Q: What does ωB97X-D3(BJ) give for the gas-phase abstraction Ru(C2H5)Cp(CO)2 + H → Ru(CH3CH)Cp(CO)2 + H2?
A: The net atomic charge of Ru in the first product by Hirshfeld partitioning is 0.33 e, the d(H–H) of the new bond in the second product is 0.76 Å and the Mayer bond order of the newly formed hydrogen–hydrogen bond in the second product is 1.00.

Q: What does ωB97X-D3(BJ) give for the gas-phase abstraction Ru(EtCp)(dmpd) + OH → Ru(cyclo[C(CHCH3)CHCHCHCH])(dmpd) + H2O (dmpd: 2,4-dimethylpentadienyl)?
A: The net atomic charge of Ru in the first product by Hirshfeld partitioning is 0.34 e, the distance between the newly bonded O and H atoms in the second product is 0.96 Å, the MBO(O–H) for the new bond in the second product is 1.00 and the q(O) (Hirshfeld, second product) is -0.33 e.

Task: estimate the ωB97X-D3(BJ) result for gas-phase abstraction from RuOF₄ by atomic hydrogen to form RuOF₃ and HF.
Answer: net atomic charge of Ru in the first product by Hirshfeld partitioning 0.94 e, distance between the newly bonded H and F atoms in the second product 0.93 Å and MBO(H–F) for the new bond in the second product 0.97